First-principles data

- Lu-Co-Zn compound Lu3Co2Zn (P4/mmm, tetragonal): PBEsol density of states within about 0.2 eV of the Fermi level 0.567 states/eV per atom, spin polarisation near the Fermi level 9.58 %, shear modulus (Hill average) 52.32 GPa, Young's modulus (Hill average) 132.5 GPa, elastic constant C11 177.2 GPa, elastic constant C12 51.31 GPa
- Co-Au-Sn compound CoAuSn (I4/mmm, tetragonal): LDA density of states within about 0.2 eV of the Fermi level 0.895 states/eV per atom